Within DFT (r2SCAN), ZrGa2 in Cmmm (r²SCAN geometry, a < c < b setting) is found to have an a-axis ρ₀λ figure of merit in the constant-mean-free-path approximation of 14.4 ×10⁻¹⁶ Ω m², a ρ₀λ product along b (constant mean free path approximation) of 17.6 ×10⁻¹⁶ Ω m², a (ρ₀λ)_c, constant mean free path of 26.5 ×10⁻¹⁶ Ω m² and a ρ×λ figure of merit (constant mean free path, from the isotropic average of the conductivity tensor) of 18.3 ×10⁻¹⁶ Ω m².

C15 Au2Bi (relaxed using the r2SCAN functional) was studied in DFT (r2SCAN), where its ρ₀ × λ, isotropic constant electron mean free path equals 22.7 ×10⁻¹⁶ Ω m².

Within r2SCAN+SOC, LuNiSn4 in Cmmm (r2SCAN structure, axes a < c < b) is found to have an a-axis ρ₀λ figure of merit in the constant-mean-free-path approximation of 14.3 ×10⁻¹⁶ Ω m², a ρ₀λ product along b (constant mean free path approximation) of 57.4 ×10⁻¹⁶ Ω m², a (ρ₀λ)_c, constant mean free path of 18.5 ×10⁻¹⁶ Ω m² and a ρ×λ figure of merit (constant mean free path, from the isotropic average of the conductivity tensor) of 21.2 ×10⁻¹⁶ Ω m².

Within LAK, Fe2P-type Pt2Ge (relaxed using the r2SCAN functional) is found to have an a-axis ρ₀λ figure of merit in the constant-mean-free-path approximation of 26.6 ×10⁻¹⁶ Ω m², a (ρ₀λ)_c, constant mean free path of 14.7 ×10⁻¹⁶ Ω m² and a ρ×λ figure of merit (constant mean free path, from the isotropic average of the conductivity tensor) of 21.0 ×10⁻¹⁶ Ω m².

Within DFT (r2SCAN), MgAu2Ga in P6_3/mmc (relaxed using the r2SCAN functional) is found to have an a-axis ρ₀λ figure of merit in the constant-mean-free-path approximation of 11.4 ×10⁻¹⁶ Ω m², a (ρ₀λ)_c, constant mean free path of 26.2 ×10⁻¹⁶ Ω m² and a ρ×λ figure of merit (constant mean free path, from the isotropic average of the conductivity tensor) of 14.1 ×10⁻¹⁶ Ω m².

Within DFT-PBEsol, LaOs2Si2 in I4/mmm (remark: not checked against measurements) is found to have an a-axis ρ₀λ figure of merit in the constant-mean-free-path approximation of 19.6 ×10⁻¹⁶ Ω m², a (ρ₀λ)_c, constant mean free path of 9.00 ×10⁻¹⁶ Ω m² and a direction-averaged ρ₀λ product (constant mean free path approximation) of 14.1 ×10⁻¹⁶ Ω m².

Within DFT (r2SCAN), FeB-type TiSi in Pnma (r2SCAN-relaxed structure, b < c < a) is found to have an a-axis ρ₀λ figure of merit in the constant-mean-free-path approximation of 32.2 ×10⁻¹⁶ Ω m², a ρ₀λ product along b (constant mean free path approximation) of 29.6 ×10⁻¹⁶ Ω m², a (ρ₀λ)_c, constant mean free path of 31.9 ×10⁻¹⁶ Ω m² and a ρ×λ figure of merit (constant mean free path, from the isotropic average of the conductivity tensor) of 31.2 ×10⁻¹⁶ Ω m².

SrSn in Cmcm (r2SCAN structure, axes c < a < b) was studied in LAK, where its a-axis ρ₀λ figure of merit in the constant-mean-free-path approximation equals 44.8 ×10⁻¹⁶ Ω m², its ρ₀λ product along b (constant mean free path approximation) equals 84.5 ×10⁻¹⁶ Ω m², its (ρ₀λ)_c, constant mean free path equals 30.1 ×10⁻¹⁶ Ω m² and its ρ×λ figure of merit (constant mean free path, from the isotropic average of the conductivity tensor) equals 44.5 ×10⁻¹⁶ Ω m².

TaNi3 in Pmmn (r²SCAN geometry, a < c < b setting) was studied in DFT-PBEsol, where its a-axis ρ₀λ figure of merit in the constant-mean-free-path approximation equals 11.8 ×10⁻¹⁶ Ω m², its ρ₀λ product along b (constant mean free path approximation) equals 10.1 ×10⁻¹⁶ Ω m², its (ρ₀λ)_c, constant mean free path equals 23.9 ×10⁻¹⁶ Ω m² and its ρ×λ figure of merit (constant mean free path, from the isotropic average of the conductivity tensor) equals 13.3 ×10⁻¹⁶ Ω m².

Within LAK, Sr2Pd3P3 in Immm (r2SCAN-relaxed structure, a < b < c) is found to have an a-axis ρ₀λ figure of merit in the constant-mean-free-path approximation of 20.9 ×10⁻¹⁶ Ω m², a ρ₀λ product along b (constant mean free path approximation) of 22.7 ×10⁻¹⁶ Ω m², a (ρ₀λ)_c, constant mean free path of 60.7 ×10⁻¹⁶ Ω m² and a ρ×λ figure of merit (constant mean free path, from the isotropic average of the conductivity tensor) of 27.7 ×10⁻¹⁶ Ω m².

Within DFT (r2SCAN), parkerite-type Pd3Bi2Se2 (r2SCAN-relaxed structure, c < b < a) is found to have a ρ×λ figure of merit (constant mean free path, from the isotropic average of the conductivity tensor) of 25.7 ×10⁻¹⁶ Ω m².

Within r2SCAN+SOC, V3GeN in Cmcm (r²SCAN geometry, a < c < b setting) (remark: a lower, magnetic state may exist) is found to have an a-axis ρ₀λ figure of merit in the constant-mean-free-path approximation of 11.9 ×10⁻¹⁶ Ω m², a ρ₀λ product along b (constant mean free path approximation) of 13.3 ×10⁻¹⁶ Ω m², a (ρ₀λ)_c, constant mean free path of 10.7 ×10⁻¹⁶ Ω m² and a ρ×λ figure of merit (constant mean free path, from the isotropic average of the conductivity tensor) of 11.9 ×10⁻¹⁶ Ω m².

HfPtGa in P-62c (relaxed using the r2SCAN functional) was studied in DFT (r2SCAN), where its a-axis ρ₀λ figure of merit in the constant-mean-free-path approximation equals 84.6 ×10⁻¹⁶ Ω m², its (ρ₀λ)_c, constant mean free path equals 19.1 ×10⁻¹⁶ Ω m² and its ρ×λ figure of merit (constant mean free path, from the isotropic average of the conductivity tensor) equals 39.5 ×10⁻¹⁶ Ω m².

Within DFT-PBEsol, YNi2Al3 in P6/mmm (r2SCAN structure) is found to have an a-axis ρ₀λ figure of merit in the constant-mean-free-path approximation of 19.4 ×10⁻¹⁶ Ω m², a (ρ₀λ)_c, constant mean free path of 14.1 ×10⁻¹⁶ Ω m² and a ρ×λ figure of merit (constant mean free path, from the isotropic average of the conductivity tensor) of 17.2 ×10⁻¹⁶ Ω m².

L12 ScRh3 was studied in r2SCAN+SOC (remark: not checked against measurements), where its ρ₀ × λ, isotropic constant electron mean free path equals 7.59 ×10⁻¹⁶ Ω m².

Within DFT (r2SCAN), HfIr3B4 in P63/m (r2SCAN structure) is found to have an a-axis ρ₀λ figure of merit in the constant-mean-free-path approximation of 30.0 ×10⁻¹⁶ Ω m², a (ρ₀λ)_c, constant mean free path of 12.0 ×10⁻¹⁶ Ω m² and a ρ×λ figure of merit (constant mean free path, from the isotropic average of the conductivity tensor) of 20.0 ×10⁻¹⁶ Ω m².

SrPd5 in P6/mmm was studied in DFT (r2SCAN) (remark: not checked against measurements), where its a-axis ρ₀λ figure of merit in the constant-mean-free-path approximation equals 13.0 ×10⁻¹⁶ Ω m², its (ρ₀λ)_c, constant mean free path equals 7.28 ×10⁻¹⁶ Ω m² and its direction-averaged ρ₀λ product (constant mean free path approximation) equals 10.3 ×10⁻¹⁶ Ω m².

Ti5Al2C3 in R-3m (relaxed using the r2SCAN functional) was studied in DFT (r2SCAN), where its a-axis ρ₀λ figure of merit in the constant-mean-free-path approximation equals 13.8 ×10⁻¹⁶ Ω m², its (ρ₀λ)_c, constant mean free path equals 74.6 ×10⁻¹⁶ Ω m² and its ρ×λ figure of merit (constant mean free path, from the isotropic average of the conductivity tensor) equals 18.9 ×10⁻¹⁶ Ω m².

YZnAl in P6_3/mmc (relaxed using the r2SCAN functional) was studied in LAK, where its a-axis ρ₀λ figure of merit in the constant-mean-free-path approximation equals 14.8 ×10⁻¹⁶ Ω m², its (ρ₀λ)_c, constant mean free path equals 19.0 ×10⁻¹⁶ Ω m² and its ρ×λ figure of merit (constant mean free path, from the isotropic average of the conductivity tensor) equals 16.0 ×10⁻¹⁶ Ω m².

Within LAK, cubic Laves phase NaAu2 (relaxed using the r2SCAN functional) is found to have a ρ₀ × λ, isotropic constant electron mean free path of 15.0 ×10⁻¹⁶ Ω m².

LaCu2Ge2 in I4/mmm (relaxed using the r2SCAN functional) was studied in DFT (r2SCAN), where its a-axis ρ₀λ figure of merit in the constant-mean-free-path approximation equals 17.1 ×10⁻¹⁶ Ω m², its (ρ₀λ)_c, constant mean free path equals 13.3 ×10⁻¹⁶ Ω m² and its ρ×λ figure of merit (constant mean free path, from the isotropic average of the conductivity tensor) equals 15.6 ×10⁻¹⁶ Ω m².

ScAuSi in P-6m2 (relaxed using the r2SCAN functional) was studied in DFT (r2SCAN), where its a-axis ρ₀λ figure of merit in the constant-mean-free-path approximation equals 107 ×10⁻¹⁶ Ω m², its (ρ₀λ)_c, constant mean free path equals 121 ×10⁻¹⁶ Ω m² and its ρ×λ figure of merit (constant mean free path, from the isotropic average of the conductivity tensor) equals 112 ×10⁻¹⁶ Ω m².

Within DFT (r2SCAN), CaPdIn in Pnma (relaxed using the r2SCAN functional, b the shortest axis and c the longest) is found to have an a-axis ρ₀λ figure of merit in the constant-mean-free-path approximation of 19.5 ×10⁻¹⁶ Ω m², a ρ₀λ product along b (constant mean free path approximation) of 11.5 ×10⁻¹⁶ Ω m², a (ρ₀λ)_c, constant mean free path of 24.1 ×10⁻¹⁶ Ω m² and a ρ×λ figure of merit (constant mean free path, from the isotropic average of the conductivity tensor) of 16.7 ×10⁻¹⁶ Ω m².

Within r2SCAN+SOC, Nb4CuSi in P4/mcc (r2SCAN structure) is found to have an a-axis ρ₀λ figure of merit in the constant-mean-free-path approximation of 19.4 ×10⁻¹⁶ Ω m², a (ρ₀λ)_c, constant mean free path of 9.33 ×10⁻¹⁶ Ω m² and a ρ×λ figure of merit (constant mean free path, from the isotropic average of the conductivity tensor) of 14.3 ×10⁻¹⁶ Ω m².

beta-LuAlB4 (relaxed using the r2SCAN functional, c the shortest axis and b the longest) was studied in hybrid DFT (HSE06), where its a-axis ρ₀λ figure of merit in the constant-mean-free-path approximation equals 31.0 ×10⁻¹⁶ Ω m², its ρ₀λ product along b (constant mean free path approximation) equals 42.1 ×10⁻¹⁶ Ω m², its (ρ₀λ)_c, constant mean free path equals 12.6 ×10⁻¹⁶ Ω m² and its ρ×λ figure of merit (constant mean free path, from the isotropic average of the conductivity tensor) equals 22.2 ×10⁻¹⁶ Ω m².

SrNiSn3 in I4mm (relaxed using the r2SCAN functional) was studied in DFT (r2SCAN), where its a-axis ρ₀λ figure of merit in the constant-mean-free-path approximation equals 18.3 ×10⁻¹⁶ Ω m², its (ρ₀λ)_c, constant mean free path equals 23.1 ×10⁻¹⁶ Ω m² and its ρ×λ figure of merit (constant mean free path, from the isotropic average of the conductivity tensor) equals 19.7 ×10⁻¹⁶ Ω m².

CuAu3 in Pm-3m was studied in TASK (remark: not checked against measurements), where its ρ₀ × λ, isotropic constant electron mean free path equals 9.81 ×10⁻¹⁶ Ω m².

PdAl in P213 (r2SCAN structure) was studied in DFT-PBEsol, where its ρ₀ × λ, isotropic constant electron mean free path equals 18.7 ×10⁻¹⁶ Ω m².

Within DFT-PBEsol, CaRu2Ge2 in I4/mmm (relaxed using the r2SCAN functional) is found to have an a-axis ρ₀λ figure of merit in the constant-mean-free-path approximation of 18.0 ×10⁻¹⁶ Ω m², a (ρ₀λ)_c, constant mean free path of 39.0 ×10⁻¹⁶ Ω m² and a ρ×λ figure of merit (constant mean free path, from the isotropic average of the conductivity tensor) of 22.0 ×10⁻¹⁶ Ω m².

Within DFT-PBEsol, TaCoSi in Pnma (relaxed using the r2SCAN functional, b the shortest axis and c the longest) is found to have an a-axis ρ₀λ figure of merit in the constant-mean-free-path approximation of 77.5 ×10⁻¹⁶ Ω m², a ρ₀λ product along b (constant mean free path approximation) of 42.4 ×10⁻¹⁶ Ω m², a (ρ₀λ)_c, constant mean free path of 59.1 ×10⁻¹⁶ Ω m² and a ρ×λ figure of merit (constant mean free path, from the isotropic average of the conductivity tensor) of 56.2 ×10⁻¹⁶ Ω m².

Within LAK, YCo2B2 in I4/mmm (relaxed using the r2SCAN functional) is found to have an a-axis ρ₀λ figure of merit in the constant-mean-free-path approximation of 17.5 ×10⁻¹⁶ Ω m², a (ρ₀λ)_c, constant mean free path of 10.2 ×10⁻¹⁶ Ω m² and a ρ×λ figure of merit (constant mean free path, from the isotropic average of the conductivity tensor) of 14.2 ×10⁻¹⁶ Ω m².

LiCa2Si3 in Pnnm (r2SCAN structure, axes c < a < b) was studied in DFT-PBEsol, where its a-axis ρ₀λ figure of merit in the constant-mean-free-path approximation equals 67.6 ×10⁻¹⁶ Ω m², its ρ₀λ product along b (constant mean free path approximation) equals 562 ×10⁻¹⁶ Ω m², its (ρ₀λ)_c, constant mean free path equals 18.2 ×10⁻¹⁶ Ω m² and its ρ×λ figure of merit (constant mean free path, from the isotropic average of the conductivity tensor) equals 42.0 ×10⁻¹⁶ Ω m².